According to r2SCAN, Ga2RaSb2O7 in #155 has an energy offset between the first and second valence bands of 0.44 eV.

According to r2SCAN+rVV10, PbCdIn2Br6 in P4mm has an energy offset between the first and second valence bands of 0.34 eV.

According to r2SCAN, CdCs3H5 in #140 has an energy offset between the first and second valence bands of 0.98 eV.

At the r2SCAN level, AgTl3F6 in #12 shows an energy offset between the first and second valence bands of 0.03 eV.

According to r2SCAN, AlSiAs3 in #62 has an energy offset between the first and second valence bands of 0.00 eV.

At the r2SCAN+rVV10 level, LaH2Br in R-3m shows an energy offset between the first and second valence bands of 1.07 eV.

At the r2SCAN level, RhScLa2O6 in #14 shows an energy offset between the first and second valence bands of 0.00 eV.

According to r2SCAN, MgScGaS4 in Imma has an energy offset between the first and second valence bands of 0.00 eV.

According to r2SCAN+rVV10, Sn2PbSrSe4 in #10 has an energy offset between the first and second valence bands of 1.60 eV.

At the r2SCAN+rVV10 level, RbAsSe3 in #4 shows an energy offset between the first and second valence bands of 0.27 eV.

At the r2SCAN+rVV10 level, C13H11N3O2 in #9 shows an energy offset between the first and second valence bands of 0.00 eV.

According to r2SCAN+rVV10, TeBr4 in #15 has an energy offset between the first and second valence bands of 0.11 eV.